Calculated properties

According to r2SCAN+rVV10, Sn$_{2}$S$_{3}$Se [P1] (remark: doubtful: it includes the strain energy of another functional's geometry) has a relative energy E$_{rel}$ (reference: P$\bar{1}$ ordering) of 2.042 meV atom⁻¹.